Formula, Symmetry, Case, Method, Remark, Result
beta-Ga2O3, C2/m, "Al on Ga's site next to Ti on Ga's site, charge +1, on the Ga site with 6 O at 1.94 to 2.07 Å, atom: Ti with 6 O at 1.88 to 2.11 Å, part of the defect", r²SCAN ΔSCF, "such values missed their lab check, which had only other elements; less sure, as charge may have moved towards the hole", core-level Ti 2p binding-energy shift (relative to Ti on Ga's site at charge +1) 0.02 eV; final-state (screening) part of the Ti 2p shift (relative to Ti on Ga's site at charge +1) 0.00 eV
"MIM structure with a monoclinic HfO2(010) dielectric, TiN(001) electrodes and 3.7 × 10¹⁴ cm⁻² of excess O", -, Ti atom (bonded to 1 H at 1.97 Å and 5 N at 2.02 to 2.17 Å; bonded to the added H; 4.1 Å into the electrode from the electrode's other outer plane) at interstitial H (2.7 Å into the electrode from the electrode's outer plane) in a stack, PBEsol ΔSCF on r²SCAN geometries, atoms' shifts narrowly missed their lab check; one small model of the interface, core-level Ti 2p binding-energy shift (relative to the same atom without the defect) -0.18 eV; initial-state part of the Ti 2p shift (relative to the same atom without the defect) -0.20 eV; final-state (screening) part of the Ti 2p shift (relative to the same atom without the defect) 0.02 eV